Computed values

1. Ga2Au2Sn [P3m1]: DFT (LDA) density of states N(E) averaged over approximately E_F ± 0.2 eV 0.424 states/eV per atom
2. NaAgI₆ [P-1, triclinic]: DFT-HSE06 calculated lowest direct band-gap energy E_dir 0.877 eV
3. InPbSb [P6₃mc, hexagonal]: DFT-HSE06 density of states N(E) averaged over approximately E_F ± 0.2 eV 0.276 states/eV per atom
4. Cu₂CoI₄ [Fmm2, orthorhombic], +2.25% (001) biaxial strain, out-of-plane dimension fixed: DFT-PBEsol strong optical absorption onset E_onset at 10 μm⁻¹ 0.847 eV, reflectivity at 589 nm 12.76 %, 589 nm refractive index 1.958, optical extinction coefficient at a wavelength of 589 nm 0.477, 193 nm refractive index 2.553, optical extinction coefficient at a wavelength of 193 nm 1.421